Calculated properties

crystal & symmetry & functional & remark & energy of mixing from AgBr and AgCl in the Fm-3m structure [meV/atom] \\
\hline
Ag2BrCl & P4/mmm & DFT (LDA) & doubtful: it includes the strain energy of another functional's geometry & 8.850 \\